DFT results

crystal, case, functional, remark, energy of mixing from GaTe and InTe as such sheets [meV/atom]
InGaTe2, sheet, HSE03, doubtful: it includes the strain energy of another functional's geometry, 9.335